crystal  system  theory  Ag-P distance to the leaving ligand in the reactant [Å]  total Wiberg-Mayer bond order to the leaving ligand  relaxed force constant of the bond that breaks [N/m]  Bader charge on the leaving ligand in the reactant [e]  electronic dissociation energy to unrelaxed fragments [kJ/mol]
gas-phase reaction Ag(hfac)(PEt3) → Ag(hfac) + PEt3  hfac: hexafluoroacetylacetonato  PBE0-D3(BJ)  2.318  0.55  137  0.36  210